Calculated properties

cubic Mn₂La₂O₇ [Fd3̄m], at the lattice parameters of Y₂Mn₂O₇ by PBEsol -> net magnetic moment μ 0.55 μB per atom